Computed values

MACE-MPA-0 (machine-learned potential) run on chromium monosilicide (CrSi) (P6_3/mmc, No. 194) finished: relative total energy (P213 phase taken as zero) = 873.3 meV per atom
SCAN run on α-quartz silica finished: relative total energy (P213 phase taken as zero) = -10.95 meV per atom
PET-OMat-S (machine-learned potential) run on nickel monoaluminide (NiAl) (R-3m, No. 166) finished: relative total energy (P213 phase taken as zero) = 235.7 meV per atom
DFT (LDA) run on HfSn (R-3m, No. 166) (remark: doubtful: it includes the strain energy of another functional's geometry) finished: relative total energy (P213 phase taken as zero) = 114.6 meV per atom
DFT-r2SCAN run on cobalt monosilicide (CoSi) (P6_3/mmc, No. 194), B4-type starting model (remark: doubtful: it includes the strain energy of another functional's geometry) finished: relative total energy (P213 phase taken as zero) = 701.8 meV per atom
LAK run on iron monosilicide (FeSi) (P6_3/mmc, No. 194) (remark: doubtful: it includes the strain energy of another functional's geometry) finished: relative total energy (P213 phase taken as zero) = 555.8 meV per atom
DFT-PBE run on RuGe (P6_3/mmc, No. 194), B4-type starting model (remark: doubtful: it includes the strain energy of another functional's geometry) finished: relative total energy (P213 phase taken as zero) = 501.4 meV per atom